tetragonal Cr2Rh3Cu (P4/mmm) / DFT-r2SCAN / shear modulus: 92.5 GPa / Young's modulus: 240 GPa / Poisson ratio: 0.30 / density: 9.94 g/cm³ / hydrostatic bulk modulus: 196 GPa / universal anisotropy index: 1.2